Within PBEsol, the (110) surface of TiNiAg (I4mm) (13.4 Å film) is found to have a work function of 4.56 eV.
The (11-20) surface of Sc2InSe (scandium indium selenide) (R-3m) (t_film = 7.3 Å) was studied in LDA, where its work function equals 3.56 eV.